r²SCAN+rVV10 run on hafnium pentatelluride (Cmcm), 600 K finished: median heat-carrier speed in the least thermally conductive direction = 1.4 km/s, median heat-carrier lifetime in the least thermally conductive direction = 35 ps
r²SCAN+rVV10 run on bismuth diselenide (C2/m), 600 K finished: median heat-carrier speed in the most thermally conductive direction = 1.3 km/s, median lifetime of phonons carrying heat along the best-conducting direction = 4.6 ps
r²SCAN run on KAlC2O6 (R-3), 300 K finished: median heat-carrier speed in the least thermally conductive direction = 2.0 km/s, median heat-carrier lifetime in the least thermally conductive direction = 7.0 ps
r²SCAN+rVV10 run on AlPoBr (P21/c), 300 K finished: median heat-carrier speed in the most thermally conductive direction = 1.1 km/s, median lifetime of phonons carrying heat along the best-conducting direction = 9.6 ps
r²SCAN+U run on Co3LaO6 (C2/m), 300 K finished: median heat-carrier speed in the least thermally conductive direction = 3.0 km/s, median heat-carrier lifetime in the least thermally conductive direction = 22 ps
r²SCAN run on SrAl2S4 (Fddd), at 600 K finished: median heat-carrier speed in the least thermally conductive direction = 2.1 km/s, median heat-carrier lifetime in the least thermally conductive direction = 9.3 ps
r²SCAN run on Y3ONTe2 (Pnma), 300 K finished: median heat-carrier speed in the most thermally conductive direction = 1.4 km/s, median lifetime of phonons carrying heat along the best-conducting direction = 7.8 ps
r²SCAN run on DyRbO2 (R-3m), 600 K finished: median heat-carrier speed in the most thermally conductive direction = 2.0 km/s, median lifetime of phonons carrying heat along the best-conducting direction = 3.2 ps